Simulation summary

## I4/mmm BaO2(001) on R-3c Ga2O3(10-11)
r2SCAN+rVV10 with HSE06 band edges results
valence band offset Ev(BaO2) − Ev(Ga2O3): 2.01 eV
conduction band offset Ec(BaO2) − Ec(Ga2O3): 1.23 eV

## BaAg2(011)/Ru(0001) interface
r2SCAN+rVV10 results
work of separation W_sep: 2.18 J/m^2
minimum atom–atom distance between film and substrate: 2.69 Å
contact potential difference: -2.79 eV

## Au with Cd in solid solution (850 K)
r2SCAN results
grain-boundary segregation free energy ΔG_seg: -0.244 eV
lowest site segregation energy ΔE_seg: -0.152 eV
solute misfit volume: 1.862 Å3

## monoclinic HfO2(10-1) deposited on hexagonal BN(0001)
r2SCAN+rVV10 with HSE06 band edges results
valence band offset Ev(HfO2) − Ev(BN): -1.07 eV
conduction band offset Ec(HfO2) − Ec(BN): -0.92 eV

## SrTiO3/K0.5Ag0.5Nb0.5Sb0.5O3 on SrTiO3(001)
a dielectric-dependent hybrid + SOC results
valence band offset Ev(SrTiO3) − Ev(K0.5Ag0.5Nb0.5Sb0.5O3): 0.186 eV
calculated energy gap of SrTiO3: 3.447 eV
calculated energy gap of K0.5Ag0.5Nb0.5Sb0.5O3: 4.047 eV

## C in place of N at the interface of HfN(111) on GaN(0001), 2.85×10¹⁴ per cm²
r2SCAN results
remark: the cell has a built-in field; a lone dopant may differ; an idealized interface; this method failed its lab check on Si and Ge
electron SBH: 0.51 eV
hole barrier height: 1.84 eV

## V5Si3 on InGaAs2(110)
r2SCAN results
interfacial energy: 1.35 J/m^2

## Cd(0001) on Si-ended Ti3SiC2(0001) (312 MAX structure)
r2SCAN+rVV10 results
work of separation W_sep: 1.56 J/m^2
metal–substrate work of adhesion Wa (not exceeding 2σ_metal): 0.92 J/m^2
contact angle: 0 °
equilibrium interface separation deq: 2.41 Å

## interface of β-AlxIn1−xGaO3 (x = 0.75) with β-(AlxGa1−x)2O3 (x = 0.125) on β-Ga2O3(−201)
a dielectric-dependent hybrid + SOC results
conduction band offset Ec(β-Al0.25Ga1.75O3) − Ec(β-Al0.75In0.25GaO3): -0.373 eV
calculated energy gap of β-Al0.75In0.25GaO3: 5.527 eV
calculated energy gap of β-Al0.25Ga1.75O3: 5.247 eV

## crystalline Ta3Nb gate electrode on amorphous HfO2, interfacial oxygen 2 nm⁻²
r2SCAN results
remark: a learned potential made the glass
workfunction of the detached gate metal: 4.695 eV
work of separation with slabs frozen at the interface geometry: 2.877 J/m^2

## MoSe2(0001)/BaSe(100) interface
r2SCAN+rVV10 results
work of separation W_sep: 0.37 J/m^2
minimum atom–atom distance between film and substrate: 3.51 Å
interface dipole: 0.37 eV

## Cu2ZnGeSe4(001)/MoSe2(0001) interface
r2SCAN+rVV10 results
work of separation W_sep: 0.36 J/m^2
minimum atom–atom distance between film and substrate: 2.49 Å
interface dipole: 0.35 eV

## ZnSe(100) deposited on InGaP2(001) [zincblende (100)], fit 4
r2SCAN+rVV10 results
remark: not checked against measurements
valence band offset Ev(ZnSe) − Ev(InGaP2): -0.04 eV
conduction band offset Ec(ZnSe) − Ec(InGaP2): 0.35 eV

## Hf(0001)/1L antimonene contact
r2SCAN+rVV10 results
unrelaxed interfacial cleavage energy: 1.683 J/m^2
interfacial separation d_int: 2.589 Å
WF of the contact: 4.540 eV
VL shift on addition of the two-dimensional layer: -0.262 eV

## Fd-3m Ti2C(111) on P-3m1 HfS2(0001)
r2SCAN+rVV10 results
minimum atom–atom distance between film and substrate: 2.29 Å
interface dipole: -0.55 eV

## Te(10-10) deposited on GeS(100)
r2SCAN+rVV10 with HSE06 band edges results
valence band offset Ev(Te) − Ev(GeS): 0.44 eV
conduction band offset Ec(Te) − Ec(GeS): -0.84 eV

## RuAl(100)/Y6WO12(11-20) interface
r2SCAN+rVV10 results
remark: this method failed a lab check: work of separation
work of separation W_sep: 1.65 J/m^2

## NiSi2(111)/CuMnAs(100) interface
r2SCAN+rVV10 results
work of separation W_sep: 2.13 J/m^2
minimum atom–atom distance between film and substrate: 2.48 Å
contact potential difference: 0.27 eV

## oxygen interstitial at the ScSi(010)/Si(001) interface, 0.42×10¹⁴ per cm²
r2SCAN results
remark: an idealized interface; this method failed its lab check
energy change on moving the impurity from bulk silicon to the interface: -1.13 eV
ΔE_seg (ScSi bulk → interface): -0.07 eV

## MgAl2Se4/GeS bilayer
r2SCAN+rVV10 with HSE06 band edges results
remark: this method failed a lab check: barrier for holes
valence band offset Ev(GeS) − Ev(MgAl2Se4): -0.088 eV

## crystalline PdTi gate electrode on amorphous Al2O3, interfacial oxygen 2 nm⁻²
r2SCAN results
remark: a learned potential made the glass; this method failed its lab check
effective work function (EWF): 4.287 eV

## TiSb2(101)/AlGaAs2(112) [zincblende (110)] interface
r2SCAN+rVV10 results
minimum atom–atom distance between film and substrate: 2.60 Å
interface dipole: -0.38 eV

## Ti5Si3 on AlAs(110)
r2SCAN results
interfacial energy: 1.06 J/m^2

## Y2SiO5(10-1) deposited on Pr2O2S(0001)
r2SCAN+rVV10 with HSE06 band edges results
remark: 4f levels left out
valence band offset Ev(Y2SiO5) − Ev(Pr2O2S): -1.98 eV
conduction band offset Ec(Y2SiO5) − Ec(Pr2O2S): 0.70 eV